Calculated properties

| Crystal | Symmetry | Case | Method | Remark | Result |
|---|---|---|---|---|---|
| Ag2AuCu5 | Amm2 | - | r²SCAN | doubtful: two programs disagree under PBEsol | real part of the complex refractive index at 193 nm 1.117 |
| Ag6InSn | P-6m2 | - | GGA-PBEsol | doubtful: two programs disagree under PBEsol | real part of the complex refractive index at 193 nm 1.020 |
| H4NiO2I2 | Pmna | at 2.5 GPa | HSE | doubtful | real part of the complex refractive index at 193 nm 2.193 |
| Ag3Sn2Sb | P4/mmm | - | GGA-PBEsol | - | real part of the complex refractive index at 193 nm 0.715; extinction coefficient k at 193 nm 1.943 |